Q: What does LDA give for NbTaP2 (Pc, monoclinic) (ordering with Pc symmetry, 75% of pairs unlike) (remark: doubtful: it includes the strain energy of another functional's geometry)?
A: The configurational energy relative to the ordered Pc structure containing 38% unlike pairs is -0.123 meV atom⁻¹.